DFT results

## parallel-stacked 5-layer MoS2 with an AbA BcB AbA BcB AbA sequence, stacking listed bottom to top, anions in uppercase
HSE06-D3(BJ) on r2SCAN+rVV10 geometries results
remark: not checked against measurements
electrostatic potential step Δφ across the slab (vacuum above minus below): 0.0 mV
2D electric polarization along the upward surface normal: 0.000 pC/m